DFT results

gas-phase EI fragmentation GaCl2(PH3) + e⁻ → [GaCl(PH3)]⁺ + Cl + 2e⁻ | r²SCAN-D4//ωB97X-D3(BJ) (remark: not checked against measurements) | thermochemical threshold at 0 K: 10.70 eV
CHCHCCH(ads) → CHCHC(ads) + CH(ads) on Rh(111) | rev-vdW-DF2 | d(C–C) at the saddle point for the bond being cleaved: 1.87 Å | TS imaginary mode frequency with a frozen slab (absolute value): 602 cm⁻¹ | net QTAIM charge on the adsorbate in the transition state: -0.64 e | E_ZPE(TS) − E_ZPE(IS): -0.07 eV
gaseous GaF2I | ωB97X-D3(BJ) | electric dipole moment: 2.10 D
Si0.5Ge0.5(100), with OH on each dimer's Si and H on its Ge, on alternate sides of the row, reaction BuSH → SBu* + H* (by S-H scission, opening one of the surface's Si-Ge bonds; BuSH = butanethiol), 1.22 nm² cell, gas at 10 Pa | transition-state theory on r²SCAN+rVV10 (remark: this method missed its lab check on sticking probabilities; one random arrangement of the alloy; the product can fall back, so it assumes a further step that takes 1 s) | base-10 logarithm of the per-site net rate in s⁻¹ at 150 °C, assuming no competing reactions: -8.5 | base-10 logarithm of the per-site net rate in s⁻¹ at 250 °C, assuming no competing reactions: -7.1 | base-10 logarithm of the per-site net rate in s⁻¹ at 350 °C, assuming no competing reactions: -7.5 | base-10 logarithm of the per-site net rate in s⁻¹ at 450 °C, assuming no competing reactions: -8.3
Li–Fe pair (neutral atoms, isolated), ΔE = E_pair − ΣE_atom, lowest electronic state identified | scalar-relativistic r²SCAN (remark: not checked against measurements) | E_int at R = 0.3 Å: 705.3 eV | E_int at R = 0.35 Å: 476.6 eV | E_int at R = 0.4 Å: 334.3 eV | E_int at R = 0.45 Å: 242.4 eV | E_int at R = 0.5 Å: 180.5 eV | E_int at R = 0.6 Å: 104.9 eV
reaction 3 MoI4(g) + 1/2 Si2Cl6(g) + 3/2 H2(g) → Mo3Si(s) + 6 I2(g) + 3 HCl(g) | r²SCAN+rVV10//rev-vdW-DF2 (remark: this method missed its lab check, putting depositions too far uphill) | ΔE_rxn (electronic): 5.55 eV | reaction free energy at 200 °C with each gas at 1 bar: 3.36 eV | reaction free energy at 300 °C with each gas at 1 bar: 2.93 eV | reaction free energy at 400 °C with each gas at 1 bar: 2.51 eV
GeFI + I⁺ + 2e⁻ channel in the electron ionization of gas-phase GeFI2 | CCSD(T)//ωB97X-D3(BJ) (remark: not checked against measurements) | thermochemical threshold at 0 K: 11.03 eV
reaction Mo(acac)* + H* → Mo* + Hacac* on Mo(321), Hacac: acetylacetone (enol), acac: acetylacetonate | RPBE//rev-vdW-DF2 (remark: this method puts whole depositions too far uphill) | reaction energy with each species adsorbed separately: 0.79 eV
gas-phase ion-pair formation e⁻ + PhPO3H2 → C6H6O2P⁺ (SMILES O=[P](O)c1ccccc1) + OH⁻ + e⁻, parent molecule: phenylphosphonic acid | B2GP-PLYP-D3(BJ)//ωB97X-D3(BJ) (remark: not checked against measurements) | thermochemical threshold at 0 K: 10.11 eV
amorphous In-Ga-Zn oxide (In:Ga:Zn = 1:2:1), In atom (neighbours O at 2.09, 2.11, 2.18, 2.21 and 2.23 Å; nearest metal Ga at 2.88 Å; 2.44 Å from the defect) at an O vacancy (charge +1; the missing O was bonded to 3 In and 1 Ga; nearest metals In at 2.4 Å, In at 2.4 Å, In at 2.6 Å, Ga at 2.9 Å and Zn at 3.1 Å) | HSE06 on r²SCAN geometries (remark: not checked against measurements; a learned potential made the glass; it may ionize in a larger cell; this method's Ga and In couplings were 30 to 70% too small in two measured radicals; the isotropic part lacks core polarization; this form is never the stable one in HSE06) | isotropic part of the ¹¹⁵In hyperfine tensor: 584 MHz | A_min(¹¹⁵In) (hyperfine principal value of smallest magnitude): 575 MHz | intermediate-magnitude principal value of the ¹¹⁵In hyperfine tensor: 577 MHz | ¹¹⁵In HFCC (largest-magnitude principal component): 601 MHz
aqueous cleavage of the Si-O bond of SiH2(SiH3)-OH (a cluster model of silicon) by F⁻, associative attack at 1 molar etchant, with 3 more water molecules included explicitly | ωB97M-V/C-PCM//B3LYP-D4 (remark: this method missed its lab check; rough, as its top isn't a saddle) | Gibbs free energy barrier at 25 °C (largest rise from the reactants or any preceding minimum): 85.7 kJ/mol | log10 of the pseudo-first-order Eyring rate constant per bond in s⁻¹ at 25 °C and 1 mol/L etchant: -2.2
Mo(CO)5(ads) → Mo(CO)4(ads) + CO(ads) on hexagonal MoSi2(10-11) (Si termination) | harmonic transition-state theory on rev-vdW-DF2 (remark: this method missed its lab check on barriers; the surface itself rearranges) | 200 °C forward rate constant, log10(k/s⁻¹): 9.6 | 300 °C forward rate constant, log10(k/s⁻¹): 10.3 | 400 °C forward rate constant, log10(k/s⁻¹): 10.7